First-principles data

At the r²SCAN+rVV10 level, Rb$_{2}$Zn$_{3}$SiP$_{4}$ [C222] shows a maximum Brillouin figure of merit n⁷p²/(ρv) of 859 10⁻⁹ m² s/kg, a pressure derivative of the average refractive index (dn/dP) of 13.41 10⁻³ per GPa, a largest stress-optical coefficient of 39.67 per TPa and a maximum M$_{2}$ (longitudinal acoustic mode) of 23.9 10⁻¹⁵ s³/kg.
At the DFT (r2SCAN) level, K2PtZnO [I4mm] shows a theoretical density of 4.40 g cm⁻³, a signed distance to the hull of all other phases (positive above) of 457 meV per atom and an energy of cohesion of 2.83 eV per atom.
According to DFT (r2SCAN), KLaSn [P4/nmm] has a net magnetic moment μ of 0.00 μB per atom.
According to DFT (r2SCAN), OsIr$_{3}$Al$_{4}$ intermetallic [Im-3m] has a ρ(300 K) of 1.8 micro-ohm cm.
At the DFT (r2SCAN) level, the lithium silver strontium oxide LiAgSr$_{2}$O$_{4}$ [P4/mmm] shows a heat of formation of -2.00 eV per atom.
At the DFT (r2SCAN) level, NaLa(CO3)2 [Pmc21] shows a theoretical density of 3.74 g cm⁻³ and an energy of cohesion of 6.01 eV per atom.
According to r²SCAN+rVV10, Na$_{2}$Ba$_{3}$Te$_{2}$F$_{4}$ [I4/mmm] has a theoretical density of 4.78 g cm⁻³, a signed distance to the hull of all other phases (positive above) of 31 meV per atom and an energy of cohesion of 4.57 eV per atom.
According to r²SCAN+rVV10, from the optical spectrum, the copper mercury selenide CuHg$_{4}$Se$_{5}$ [I-4m2] has a ħω_p (Drude) of 1.69 eV.